Ti4NiPd [Cmmm, orthorhombic], in the unit cell of Ti4PdAu by OFR2 -> average DOS within approximately ±0.2 eV of the Fermi level 0.898 states/eV per atom
Sc3SeO2 [Immm, orthorhombic] by HSE06 -> average DOS within approximately ±0.2 eV of the Fermi level 0.483 states/eV per atom
C15 TiCo2 [Fd-3m] by SG4 -> average DOS within approximately ±0.2 eV of the Fermi level 1.389 states/eV per atom
Zr6CuIn [Pm-3, cubic] by LDA -> average DOS within approximately ±0.2 eV of the Fermi level 0.837 states/eV per atom
Sc2In2C [R-3m] by r2SCAN -> average DOS within approximately ±0.2 eV of the Fermi level 0.449 states/eV per atom, ħω_p (directional average) 4.634 eV, intraband plasma frequency ω_p (E ∥ ab) 5.591 eV, Drude plasma energy ħω_p along the c axis 1.384 eV, (ρλ)_avg over directions 18.33 10⁻¹⁶ Ω m², ρλ figure of merit for basal-plane transport 12.92 10⁻¹⁶ Ω m²
Ca2RuZnO6 [I4/m, tetragonal] by r2SCAN -> average DOS within approximately ±0.2 eV of the Fermi level 0.246 states/eV per atom, degree of spin polarisation around E_F 100 %, max. atomic spin moment m_s 1.210 Bohr magnetons
ordered Hg0.8Cd0.2S0.6Se0.4 [I4mm, tetragonal] by vdW-DF-cx -> average DOS within approximately ±0.2 eV of the Fermi level 0.381 states/eV per atom
Ti2AlC [R-3m] by HISS -> average DOS within approximately ±0.2 eV of the Fermi level 0.226 states/eV per atom, average band velocity magnitude at E_F 6.127 10⁵ m/s
V5Pt [Cmmm, orthorhombic] by optB88-vdW -> average DOS within approximately ±0.2 eV of the Fermi level 0.887 states/eV per atom
CaCoRuGe2 [I-4m2, tetragonal] by HISS -> average DOS within approximately ±0.2 eV of the Fermi level 0.340 states/eV per atom
orthorhombic Cu2GeSe3, -0.5% isotropic strain within the (010) plane by LDA -> average DOS within approximately ±0.2 eV of the Fermi level 0.145 states/eV per atom
BaCa4Cd [P4/mmm, tetragonal], +3% isotropic strain within the (001) plane by AM05 -> average DOS within approximately ±0.2 eV of the Fermi level 1.004 states/eV per atom, average in-plane normal stress (+ tensile, − compressive) 0.642 GPa
LaZn2Ge2 [C2/m] by WC -> average DOS within approximately ±0.2 eV of the Fermi level 0.395 states/eV per atom
TaNiP [P-6m2], on the lattice of HfNiP by rSCAN -> average DOS within approximately ±0.2 eV of the Fermi level 0.182 states/eV per atom, average band velocity magnitude at E_F 3.363 10⁵ m/s, max. atomic spin moment m_s 0.000 Bohr magnetons
Zr6FeIn2 [P-62m, hexagonal] by PBEsol -> average DOS within approximately ±0.2 eV of the Fermi level 1.187 states/eV per atom, G_VRH 40.44 GPa, polycrystalline Young's modulus (Hill) 107.7 GPa, elastic stiffness coefficient c11 165.0 GPa, elastic stiffness coefficient c12 87.46 GPa, elastic stiffness coefficient c13 73.39 GPa
Ru6GeSi2 [P-62m, hexagonal], in the unit cell of Pd6GeSi2 by optB86b-vdW+SOC -> average DOS within approximately ±0.2 eV of the Fermi level 1.281 states/eV per atom, max. atomic spin moment m_s 0.336 Bohr magnetons, maximum absolute m_orb over all atomic sites 0.017 Bohr magnetons
NbW [Cmmm] by HSE06 -> average DOS within approximately ±0.2 eV of the Fermi level 0.617 states/eV per atom, average band velocity magnitude at E_F 7.586 10⁵ m/s
BaTiAs2 [P63/mmc, hexagonal], +3.6% isotropic strain within the (0001) plane by HSE06 (remark: doubtful) -> average DOS within approximately ±0.2 eV of the Fermi level 0.166 states/eV per atom
HfRh6Ga [P4/mmm, tetragonal] by r2SCAN -> average DOS within approximately ±0.2 eV of the Fermi level 0.761 states/eV per atom
Pd2CuAl [Cmmm, orthorhombic] by PBEsol -> average DOS within approximately ±0.2 eV of the Fermi level 0.276 states/eV per atom, average band velocity magnitude at E_F 7.807 10⁵ m/s, G_VRH 63.95 GPa, polycrystalline Young's modulus (Hill) 171.6 GPa, ħω_p (directional average) 5.951 eV, (ρλ)_avg over directions 11.64 10⁻¹⁶ Ω m²
Ta2Ti3VC3 [P3m1, trigonal] by BEEF-vdW -> average DOS within approximately ±0.2 eV of the Fermi level 0.820 states/eV per atom
TiTa2Nb3 [P4/mmm], +3% uniaxial strain along [110], other dimensions held by WC -> average DOS within approximately ±0.2 eV of the Fermi level 1.738 states/eV per atom
MoP [P-6m2, hexagonal] by r2SCAN -> average DOS within approximately ±0.2 eV of the Fermi level 0.376 states/eV per atom, average band velocity magnitude at E_F 6.365 10⁵ m/s, ħω_p (directional average) 5.483 eV, intraband plasma frequency ω_p (E ∥ ab) 5.157 eV, Drude plasma energy ħω_p along the c axis 6.084 eV, (ρλ)_avg over directions 11.51 10⁻¹⁶ Ω m²
BaMgIn3 [I-4m2, tetragonal] by PBEsol+SOC -> average DOS within approximately ±0.2 eV of the Fermi level 0.332 states/eV per atom